Calculated properties

With HISS, we obtain for H_i in the interfacial region of Al2O3 on Ge(001) (3.9 Å into the Ge from interface 1, the upper (001) face of Ge against Al2O3, bonded to 2 Ge at charge +1, bonded to 1 Ge at charge -1) (remark: one site in one model; the same calculation in HSE06 missed its lab check) a thermodynamic charge-state transition energy (+1/-1) from the top of the germanium valence band of 0.59 eV. Calculations on a Ge vacancy near the interface of HfO2 on Ge(001) (7.5 Å into the Ge from interface 1, the upper (001) face of Ge against HfO2, at a site bonded to 4 Ge) with HISS (remark: one site in one model; one charge is only metastable; includes a wider rearrangement of the stack; a nearby site is lower; a lower state of another sort isn't counted; the same calculation in HSE06 missed its lab check) yield a thermodynamic charge-state transition energy (+1/0) from the top of the germanium valence band of -0.08 eV. Calculations on H_i in the interfacial region of GeO2 on Ge(111) (2.2 Å into the amorphous GeO2 from interface 1, bonded to 1 O at charge +1, bonded to 1 O at charge -1) with TASK (remark: one site in one model; a metastable level in HSE06; includes a wider rearrangement of the stack; the H stays a proton, with its electrons on the stack's own atoms; the same calculation in HSE06 missed its lab check) yield a thermodynamic charge-state transition energy (0/-1) from the top of the germanium valence band of 0.43 eV.